Crystal  Symmetry  System  Method  Remark  Result
Zn2InGa3O8  No. 166  -  r²SCAN  -  static dielectric constant κ 11.1
RbMoTeO6  No. 149  -  PET-OMat-S (machine-learned potential)  -  volume 17.6 A^3/atom
white tin (Sn)  -  +1.5% uniaxial strain along [100]  SevenNet-l3i5 (machine-learned potential)  -  lowest zone-center optical phonon frequency (negative if imaginary) 42.08 cm-1
Ge3Si3C2  Pmm2  at 6 GPa  HSE  without LO-TO splitting  highest optical phonon frequency at Γ 685 cm-1